Computed values

| Crystal | Case | Method | Remark | Result |
|---|---|---|---|---|
| InGaZnO4 in the amorphous state | In atom (neighbours O at 2.06, 2.08, 2.10, 2.10 and 2.20 Å; nearest metal Ga at 3.15 Å), pristine, quenched model 5 | r²SCAN ΔSCF | not checked against measurements; a learned potential made the glass | In 3d core-level shift (CLS) from the mean In binding energy in the pristine film -0.13 eV |
| cubic diindium trioxide | Au-on-In substitution, charge +2, on the In site with 6 O at 2.18 Å, atom: In with 6 O at 2.11 to 2.29 Å, 3.4 Å from the defect | HSE06 ΔSCF on r²SCAN geometries | such values missed their lab check, which had only other elements | In 3d core-level shift relative to the same site in the perfect crystal 0.77 eV; In 3d XPS chemical shift vs. the mean of all indium sites in the defect-free crystal 0.79 eV |